{"compound": "α-SnO", "space_group": "P4/nmm", "system": "neutral tin-site vacancy (V_Sn), supercell of 32 atoms, under oxygen-rich conditions", "method": "PBE+D3(BJ)", "defect formation energy [eV]": -0.6}